compound  symmetry  theory  remark  highest Γ-point phonon frequency [cm-1]
ordered Zr2Ge0.5Si0.5  I422  PBEsol  without LO-TO splitting  326
Cu1 Ge1 Sn1  F-43m  PET-OMat-S (machine-learned potential)  without LO-TO splitting  146